DFT-PBEsol gives hexagonal WSn2 (No. 181) an enthalpy of formation of 0.42 eV/atom. SevenNet-0+D3(BJ) (machine-learned potential) gives orthorhombic InNbO4 (No. 44) an enthalpy of formation of -2.07 eV/atom. PBEsol0 gives rhombohedral FeInO3 (No. 155) a theoretical lowest direct bandgap of 4.423 eV and a largest single-site spin moment (m_max) of 3.978 μB. DFT (LDA) predicts that rhombohedral ordered GaP0.5Sb0.5 (No. 160) ((0001) plane strained biaxially by -1%) has a V/N of 23.3 Å³/atom.